Relaxed structures from a DFT study of Ge on Al's site at the threading edge (a-type) dislocation in AlN (P63mc)

They can include metastable forms and reference structures, such as a clean host or a free molecule. Learned potentials proposed many of the starting structures, and made any amorphous part.

The defect in the dipole's cell (Al339GeN340, net moment 1 μB), relaxed in r2SCAN:
680
Lattice="26.4386 0 -0.0002 1.6211 26.9622 -0.0001 0 0 9.9566" pbc="T T T"
Al 19.965 21.903 0.057
N 8.999 9.065 1.82
N 22.244 16.191 1.836
N 23.614 18.916 1.839
N 22.152 0.14 1.899
N 18.885 0.201 1.902
N 25.451 0.234 1.898
N 2.34 0.409 1.896
N 15.553 0.401 1.899
N 5.662 0.59 1.897
N 12.237 0.593 1.899
N 8.952 0.677 1.899
N 20.546 2.823 1.895
N 23.776 2.819 1.895
N 0.607 2.917 1.896
N 17.298 2.918 1.898
N 3.924 3.089 1.897
N 13.99 3.106 1.899
N 7.285 3.303 1.9
N 10.635 3.319 1.902
N 18.994 5.53 1.893
N 22.171 5.477 1.891
N 25.355 5.507 1.893
N 2.14 5.627 1.897
N 15.787 5.662 1.899
N 5.433 5.843 1.904
N 12.499 5.888 1.907
N 8.98 6.255 1.932
N 20.66 8.195 1.884
N 23.723 8.174 1.884
N 17.622 8.309 1.884
N 26.778 8.254 1.884
N 3.344 8.439 1.881
N 14.642 8.502 1.881
N 6.228 8.727 1.857
N 11.776 8.782 1.855
N 22.207 10.88 1.876
N 25.194 10.915 1.877
N 19.229 10.979 1.877
N 1.703 11.093 1.879
N 16.3 11.187 1.879
N 4.607 11.348 1.873
N 13.395 11.41 1.871
N 7.499 11.613 1.858
N 10.495 11.634 1.857
N 20.746 13.624 1.867
N 23.703 13.568 1.866
N 26.616 13.747 1.876
N 17.851 13.883 1.879
N 3.08 14 1.879
N 14.928 14.079 1.875
N 6.004 14.225 1.872
N 8.998 14.311 1.869
N 11.995 14.258 1.87
N 25.13 16.371 1.867
N 19.405 16.578 1.882
N 1.556 16.657 1.881
N 16.463 16.758 1.876
N 4.493 16.867 1.878
N 13.508 16.913 1.876
N 7.487 16.979 1.876
N 10.506 16.993 1.875
N 21.087 19.238 1.881
N 26.38 19.285 1.879
N 18.086 19.423 1.872
N 2.887 19.499 1.878
N 5.917 19.625 1.88
N 15.09 19.565 1.881
N 8.981 19.679 1.881
N 12.048 19.658 1.881
N 24.053 21.751 1.91
N 19.997 21.987 1.895
N 27.382 22.018 1.894
N 4.175 22.203 1.89
N 16.842 22.161 1.894
N 7.366 22.31 1.889
N 10.533 22.339 1.888
N 13.687 22.287 1.89
N 22.119 24.406 1.908
N 25.484 24.495 1.902
N 2.392 24.701 1.895
N 18.717 24.677 1.899
N 5.688 24.874 1.893
N 15.419 24.857 1.897
N 8.941 24.974 1.894
N 12.172 24.969 1.895
Al 22.611 20.481 2.441
Al 18.412 21.203 2.446
Al 20.335 23.686 2.448
Al 18.907 2.01 2.475
Al 22.155 1.952 2.474
Al 25.426 2.036 2.474
Al 2.297 2.202 2.475
Al 15.607 2.194 2.476
Al 5.635 2.391 2.476
Al 12.281 2.396 2.476
Al 8.962 2.489 2.476
Al 20.57 4.622 2.477
Al 23.766 4.618 2.477
Al 0.552 4.71 2.478
Al 17.363 4.717 2.478
Al 3.825 4.875 2.481
Al 14.102 4.896 2.481
Al 7.178 5.089 2.503
Al 10.741 5.112 2.498
Al 19.103 7.327 2.481
Al 22.184 7.272 2.48
Al 25.275 7.301 2.481
Al 1.91 7.416 2.483
Al 16.057 7.456 2.483
Al 4.916 7.608 2.485
Al 13.077 7.653 2.484
Al 7.757 7.916 2.487
Al 10.269 7.956 2.494
Al 20.688 9.985 2.479
Al 23.708 9.96 2.48
Al 26.719 10.043 2.482
Al 17.702 10.107 2.48
Al 3.24 10.233 2.48
Al 14.768 10.305 2.477
Al 6.144 10.504 2.474
Al 11.871 10.554 2.474
Al 9.004 10.763 2.472
Al 22.204 12.654 2.476
Al 25.201 12.687 2.481
Al 19.23 12.767 2.477
Al 1.705 12.88 2.479
Al 16.325 12.993 2.475
Al 4.612 13.135 2.477
Al 13.409 13.199 2.475
Al 7.524 13.363 2.478
Al 10.487 13.383 2.477
Al 23.697 15.308 2.483
Al 20.722 15.391 2.472
Al 26.66 15.51 2.488
Al 17.87 15.694 2.472
Al 3.096 15.79 2.479
Al 14.942 15.874 2.474
Al 6.022 15.998 2.479
Al 11.991 16.033 2.477
Al 9.003 16.081 2.477
Al 22.205 17.897 2.456
Ge 25.083 18.127 2.472
Al 1.508 18.441 2.487
Al 19.516 18.418 2.455
Al 16.552 18.557 2.471
Al 4.444 18.652 2.477
Al 13.549 18.7 2.475
Al 7.466 18.759 2.476
Al 10.513 18.774 2.476
Al 25.829 21.07 2.469
Al 2.626 21.273 2.472
Al 5.805 21.408 2.472
Al 12.099 21.444 2.473
Al 15.236 21.351 2.469
Al 8.96 21.464 2.473
Al 23.824 23.576 2.462
Al 27.215 23.811 2.467
Al 17.024 23.942 2.465
Al 4.084 23.989 2.471
Al 7.338 24.099 2.472
Al 10.556 24.13 2.473
Al 13.771 24.076 2.472
Al 22.126 26.244 2.469
Al 25.437 26.31 2.471
Al 2.334 26.494 2.472
Al 18.794 26.456 2.468
Al 15.479 26.65 2.473
Al 5.657 26.668 2.473
Al 8.944 26.772 2.473
Al 12.2 26.767 2.473
N 7.723 7.835 4.342
N 10.297 7.857 4.344
N 9.006 10.733 4.329
N 23.727 15.296 4.35
N 20.712 15.361 4.35
N 22.239 17.855 4.313
N 25.086 18.106 4.329
N 18.905 2.036 4.387
N 22.158 1.974 4.386
N 25.43 2.062 4.384
N 2.3 2.232 4.385
N 15.605 2.225 4.387
N 5.639 2.42 4.39
N 12.276 2.424 4.392
N 8.962 2.513 4.391
N 20.573 4.635 4.381
N 23.768 4.633 4.381
N 0.55 4.729 4.382
N 17.367 4.732 4.384
N 3.821 4.898 4.386
N 14.106 4.916 4.388
N 7.198 5.126 4.393
N 10.728 5.142 4.395
N 19.109 7.324 4.373
N 22.186 7.274 4.373
N 25.272 7.303 4.373
N 1.897 7.412 4.37
N 16.072 7.445 4.371
N 4.886 7.587 4.364
N 13.11 7.625 4.364
N 20.687 9.975 4.367
N 23.711 9.955 4.368
N 26.726 10.033 4.368
N 17.696 10.089 4.368
N 3.247 10.216 4.367
N 14.764 10.282 4.367
N 6.148 10.478 4.356
N 11.868 10.523 4.354
N 22.205 12.642 4.361
N 19.216 12.743 4.362
N 25.214 12.675 4.364
N 1.72 12.865 4.366
N 16.312 12.967 4.367
N 4.626 13.116 4.364
N 13.396 13.175 4.362
N 7.532 13.344 4.353
N 10.48 13.363 4.352
N 26.648 15.507 4.364
N 17.857 15.663 4.364
N 3.099 15.773 4.368
N 14.93 15.852 4.366
N 6.028 15.983 4.364
N 11.981 16.017 4.363
N 9.001 16.069 4.361
N 1.47 18.432 4.37
N 19.502 18.367 4.357
N 16.548 18.537 4.368
N 4.435 18.64 4.37
N 13.544 18.689 4.37
N 7.461 18.754 4.37
N 10.509 18.769 4.37
N 22.649 20.533 4.371
N 25.826 21.033 4.388
N 18.376 21.188 4.366
N 2.609 21.273 4.385
N 5.796 21.413 4.379
N 12.098 21.448 4.377
N 15.233 21.35 4.377
N 8.956 21.47 4.377
N 23.829 23.6 4.392
N 20.348 23.767 4.379
N 27.211 23.831 4.384
N 4.08 24.009 4.383
N 17.023 23.966 4.387
N 7.336 24.116 4.382
N 10.555 24.144 4.382
N 13.77 24.092 4.384
N 22.128 26.274 4.394
N 25.442 26.338 4.388
N 2.337 26.524 4.385
N 18.792 26.499 4.386
N 5.66 26.695 4.386
N 15.475 26.678 4.388
N 8.945 26.795 4.386
N 12.198 26.789 4.387
Al 5.425 5.852 4.941
Al 12.516 5.894 4.939
Al 8.993 6.309 4.862
Al 9.002 9.006 4.942
Al 18.878 0.228 4.963
Al 22.15 0.166 4.962
Al 25.452 0.265 4.961
Al 2.343 0.441 4.962
Al 15.55 0.429 4.966
Al 5.666 0.616 4.962
Al 12.238 0.614 4.962
Al 8.955 0.695 4.961
Al 20.544 2.84 4.963
Al 23.776 2.839 4.962
Al 0.608 2.942 4.961
Al 17.296 2.939 4.962
Al 3.925 3.116 4.96
Al 13.992 3.128 4.961
Al 7.287 3.331 4.954
Al 10.637 3.341 4.954
Al 18.998 5.537 4.962
Al 22.171 5.486 4.963
Al 25.352 5.519 4.962
Al 2.133 5.639 4.958
Al 15.798 5.669 4.957
Al 20.659 8.191 4.966
Al 23.721 8.171 4.967
Al 26.777 8.248 4.967
Al 17.624 8.299 4.966
Al 3.34 8.424 4.966
Al 14.649 8.484 4.965
Al 6.234 8.693 4.956
Al 11.773 8.743 4.956
Al 22.202 10.868 4.969
Al 25.2 10.9 4.971
Al 19.219 10.964 4.967
Al 1.716 11.073 4.968
Al 16.29 11.166 4.964
Al 4.624 11.324 4.965
Al 13.385 11.386 4.963
Al 7.516 11.583 4.962
Al 10.488 11.604 4.961
Al 23.701 13.544 4.974
Al 20.729 13.606 4.968
Al 26.634 13.718 4.972
Al 17.834 13.86 4.962
Al 3.102 13.975 4.968
Al 14.915 14.058 4.964
Al 6.024 14.203 4.966
Al 11.986 14.239 4.965
Al 9.003 14.295 4.964
Al 22.228 16.172 4.971
Al 25.12 16.323 4.985
Al 19.388 16.546 4.958
Al 1.571 16.633 4.976
Al 16.457 16.74 4.966
Al 4.506 16.848 4.97
Al 13.503 16.898 4.967
Al 7.493 16.968 4.967
Al 10.506 16.983 4.966
Al 23.553 18.937 4.95
Al 21.078 19.131 4.994
Al 26.369 19.294 4.987
Al 18.101 19.403 4.975
Al 2.881 19.488 4.975
Al 5.914 19.621 4.969
Al 15.098 19.554 4.969
Al 8.983 19.678 4.967
Al 12.052 19.654 4.968
Al 24.024 21.778 4.952
Al 27.375 22.047 4.965
Al 19.845 22.115 5.049
Al 4.172 22.218 4.967
Al 16.841 22.17 4.969
Al 7.367 22.321 4.966
Al 10.537 22.347 4.966
Al 13.695 22.293 4.967
Al 22.107 24.441 4.967
Al 25.478 24.53 4.962
Al 2.392 24.733 4.964
Al 18.709 24.719 4.976
Al 5.691 24.898 4.964
Al 15.422 24.876 4.966
Al 8.945 24.991 4.964
Al 12.176 24.983 4.964
N 6.229 8.726 6.836
N 11.776 8.782 6.834
N 8.999 9.065 6.799
N 13.395 11.41 6.849
N 7.5 11.613 6.836
N 10.495 11.634 6.835
N 20.745 13.626 6.846
N 23.7 13.567 6.847
N 8.998 14.311 6.847
N 11.995 14.258 6.848
N 22.241 16.195 6.824
N 25.125 16.362 6.847
N 23.631 18.931 6.793
N 19.97 21.991 6.825
N 22.151 0.14 6.879
N 18.884 0.2 6.88
N 25.451 0.236 6.876
N 2.341 0.41 6.874
N 15.554 0.4 6.879
N 5.662 0.59 6.875
N 12.237 0.593 6.877
N 8.952 0.677 6.877
N 20.545 2.822 6.874
N 23.775 2.819 6.874
N 0.607 2.917 6.874
N 17.298 2.918 6.877
N 3.924 3.089 6.875
N 13.991 3.105 6.878
N 7.285 3.303 6.878
N 10.636 3.319 6.88
N 18.994 5.53 6.872
N 22.171 5.477 6.87
N 25.355 5.508 6.871
N 2.14 5.627 6.875
N 15.787 5.661 6.877
N 5.433 5.843 6.882
N 12.499 5.888 6.885
N 8.98 6.254 6.91
N 20.66 8.195 6.862
N 23.722 8.174 6.862
N 17.622 8.309 6.863
N 26.778 8.254 6.863
N 3.344 8.438 6.859
N 14.642 8.502 6.859
N 22.206 10.88 6.854
N 25.194 10.915 6.856
N 19.229 10.98 6.855
N 1.704 11.092 6.857
N 16.299 11.187 6.857
N 4.608 11.348 6.852
N 26.621 13.742 6.855
N 17.849 13.881 6.856
N 3.082 13.999 6.857
N 14.927 14.078 6.853
N 6.005 14.224 6.85
N 19.399 16.572 6.851
N 1.559 16.654 6.862
N 16.461 16.757 6.854
N 4.494 16.865 6.856
N 13.508 16.913 6.854
N 7.487 16.978 6.854
N 10.506 16.993 6.854
N 21.065 19.228 6.859
N 26.386 19.293 6.857
N 18.083 19.415 6.85
N 2.892 19.497 6.859
N 5.917 19.624 6.859
N 15.089 19.564 6.858
N 8.981 19.679 6.859
N 12.048 19.658 6.859
N 24.071 21.767 6.863
N 27.388 22.028 6.867
N 4.176 22.203 6.867
N 16.84 22.158 6.86
N 7.366 22.31 6.866
N 10.533 22.339 6.866
N 13.687 22.286 6.866
N 22.119 24.401 6.89
N 25.486 24.5 6.879
N 2.394 24.704 6.872
N 18.719 24.674 6.883
N 5.688 24.875 6.871
N 15.418 24.857 6.873
N 8.941 24.974 6.872
N 12.172 24.968 6.872
Al 22.234 17.916 7.44
Al 22.726 20.466 7.439
Al 25.85 21.044 7.437
Al 18.396 21.193 7.444
Al 2.625 21.272 7.445
Al 5.805 21.407 7.45
Al 23.836 23.575 7.447
Al 27.216 23.813 7.446
Al 17.02 23.938 7.449
Al 4.084 23.989 7.449
Al 25.438 26.312 7.449
Al 18.906 2.009 7.454
Al 22.154 1.952 7.453
Al 25.426 2.037 7.453
Al 2.298 2.202 7.454
Al 15.608 2.193 7.456
Al 5.635 2.391 7.454
Al 12.281 2.396 7.455
Al 8.962 2.489 7.454
Al 20.57 4.621 7.455
Al 23.766 4.618 7.455
Al 0.552 4.71 7.456
Al 17.363 4.716 7.456
Al 3.825 4.875 7.459
Al 14.102 4.895 7.459
Al 7.178 5.089 7.481
Al 10.741 5.112 7.476
Al 19.103 7.327 7.459
Al 22.184 7.272 7.458
Al 25.275 7.301 7.459
Al 1.91 7.416 7.462
Al 16.057 7.456 7.461
Al 4.916 7.608 7.463
Al 13.077 7.652 7.463
Al 7.758 7.916 7.466
Al 10.269 7.956 7.473
Al 20.688 9.985 7.458
Al 23.708 9.961 7.458
Al 26.719 10.043 7.46
Al 17.701 10.107 7.458
Al 3.241 10.232 7.458
Al 14.768 10.305 7.456
Al 6.144 10.503 7.453
Al 11.871 10.554 7.452
Al 9.005 10.763 7.451
Al 22.203 12.655 7.456
Al 25.201 12.689 7.459
Al 19.229 12.767 7.456
Al 1.706 12.88 7.458
Al 16.324 12.992 7.454
Al 4.613 13.135 7.455
Al 13.409 13.198 7.453
Al 7.524 13.363 7.456
Al 10.487 13.383 7.455
Al 23.711 15.319 7.458
Al 20.72 15.395 7.454
Al 26.642 15.518 7.458
Al 17.867 15.691 7.453
Al 3.094 15.79 7.458
Al 14.941 15.873 7.454
Al 6.023 15.998 7.457
Al 11.99 16.033 7.455
Al 9.003 16.081 7.456
Al 25.087 18.125 7.456
Al 1.489 18.449 7.458
Al 19.504 18.401 7.462
Al 4.444 18.65 7.456
Al 16.546 18.554 7.455
Al 13.547 18.7 7.454
Al 7.466 18.759 7.454
Al 10.513 18.774 7.454
Al 12.099 21.444 7.451
Al 15.234 21.351 7.451
Al 8.96 21.464 7.451
Al 20.343 23.67 7.459
Al 7.338 24.099 7.45
Al 10.556 24.129 7.451
Al 13.77 24.075 7.451
Al 22.125 26.242 7.451
Al 2.335 26.496 7.45
Al 18.796 26.452 7.459
Al 15.479 26.648 7.453
Al 5.657 26.668 7.451
Al 8.944 26.772 7.451
Al 12.2 26.767 7.452
N 1.897 7.412 9.349
N 16.072 7.444 9.349
N 4.886 7.587 9.342
N 13.11 7.623 9.343
N 7.723 7.835 9.32
N 10.297 7.857 9.322
N 20.687 9.975 9.346
N 23.711 9.955 9.346
N 26.724 10.034 9.347
N 17.696 10.088 9.346
N 3.247 10.216 9.346
N 14.764 10.281 9.345
N 6.148 10.478 9.334
N 11.867 10.523 9.332
N 9.006 10.733 9.308
N 22.204 12.643 9.34
N 19.216 12.742 9.341
N 25.211 12.679 9.343
N 1.72 12.864 9.346
N 16.31 12.965 9.345
N 4.626 13.115 9.343
N 13.395 13.174 9.341
N 7.532 13.343 9.331
N 10.48 13.363 9.331
N 23.716 15.31 9.333
N 20.706 15.362 9.331
N 26.649 15.503 9.345
N 17.852 15.656 9.345
N 3.1 15.773 9.348
N 14.927 15.85 9.345
N 6.028 15.983 9.342
N 11.98 16.017 9.341
N 9.001 16.068 9.34
N 22.185 17.904 9.298
N 25.085 18.102 9.328
N 19.465 18.337 9.344
N 1.48 18.432 9.35
N 16.53 18.534 9.348
N 4.439 18.639 9.35
N 13.538 18.689 9.348
N 7.462 18.754 9.348
N 10.507 18.769 9.348
N 22.835 20.534 9.329
N 18.307 21.195 9.345
N 18.904 2.028 9.366
N 22.156 1.971 9.365
N 25.43 2.063 9.363
N 2.3 2.233 9.363
N 15.608 2.216 9.367
N 5.639 2.42 9.368
N 12.277 2.423 9.37
N 8.962 2.513 9.369
N 20.572 4.633 9.36
N 23.767 4.632 9.359
N 0.55 4.729 9.36
N 17.367 4.73 9.362
N 3.821 4.899 9.364
N 14.107 4.913 9.366
N 7.198 5.126 9.371
N 10.729 5.142 9.374
N 19.109 7.323 9.351
N 22.185 7.273 9.351
N 25.272 7.303 9.351
N 25.879 21.047 9.369
N 2.624 21.276 9.361
N 5.8 21.413 9.357
N 12.093 21.449 9.356
N 15.216 21.354 9.358
N 8.955 21.47 9.355
N 23.851 23.597 9.376
N 20.359 23.689 9.375
N 27.22 23.837 9.365
N 4.083 24.011 9.362
N 17.013 23.966 9.366
N 7.337 24.117 9.36
N 10.554 24.145 9.36
N 13.766 24.094 9.362
N 22.126 26.259 9.373
N 25.444 26.34 9.366
N 2.339 26.527 9.363
N 18.799 26.471 9.371
N 5.66 26.696 9.364
N 15.474 26.678 9.366
N 8.945 26.795 9.364
N 12.197 26.79 9.365
Al 8.993 6.309 9.84
Al 18.877 0.217 9.941
Al 22.148 0.159 9.939
Al 25.453 0.266 9.939
Al 2.344 0.443 9.941
Al 15.556 0.415 9.943
Al 5.667 0.616 9.94
Al 12.239 0.613 9.94
Al 8.955 0.696 9.939
Al 20.543 2.837 9.941
Al 23.775 2.838 9.94
Al 0.608 2.943 9.939
Al 17.297 2.935 9.94
Al 3.925 3.117 9.938
Al 13.994 3.125 9.938
Al 7.287 3.332 9.932
Al 10.638 3.341 9.933
Al 18.998 5.536 9.94
Al 22.17 5.485 9.941
Al 25.352 5.518 9.94
Al 2.132 5.639 9.936
Al 15.799 5.668 9.935
Al 5.425 5.852 9.919
Al 12.517 5.893 9.918
Al 20.659 8.19 9.944
Al 23.721 8.171 9.945
Al 26.776 8.248 9.945
Al 17.624 8.299 9.944
Al 3.34 8.424 9.944
Al 14.65 8.483 9.943
Al 6.234 8.693 9.934
Al 11.773 8.742 9.934
Al 9.002 9.005 9.92
Al 22.202 10.869 9.946
Al 25.198 10.903 9.948
Al 19.219 10.964 9.945
Al 1.716 11.072 9.946
Al 16.29 11.165 9.943
Al 4.624 11.324 9.943
Al 13.385 11.386 9.942
Al 7.516 11.583 9.94
Al 10.488 11.604 9.94
Al 20.729 13.609 9.945
Al 23.697 13.554 9.946
Al 26.633 13.719 9.946
Al 17.833 13.857 9.941
Al 3.102 13.975 9.945
Al 14.915 14.057 9.943
Al 6.023 14.203 9.944
Al 11.985 14.239 9.943
Al 9.003 14.295 9.942
Al 22.213 16.207 9.932
Al 25.12 16.345 9.918
Al 19.383 16.55 9.938
Al 1.57 16.634 9.945
Al 16.455 16.74 9.942
Al 4.506 16.848 9.947
Al 13.502 16.899 9.945
Al 7.494 16.968 9.945
Al 10.506 16.983 9.944
Al 23.554 18.922 9.904
Al 21.02 19.294 9.917
Al 26.36 19.285 9.915
Al 18.089 19.409 9.941
Al 2.885 19.49 9.947
Al 5.917 19.622 9.947
Al 15.091 19.558 9.946
Al 8.982 19.678 9.946
Al 12.049 19.654 9.946
Al 24.093 21.774 9.936
Al 27.396 22.05 9.94
Al 4.178 22.22 9.944
Al 7.368 22.322 9.944
Al 10.535 22.348 9.944
Al 13.688 22.295 9.946
Al 22.104 24.415 9.941
Al 25.484 24.532 9.939
Al 2.396 24.737 9.941
Al 18.73 24.662 9.948
Al 5.692 24.9 9.942
Al 15.422 24.876 9.944
Al 8.945 24.992 9.942
Al 12.175 24.985 9.942
Al 16.833 22.172 9.951
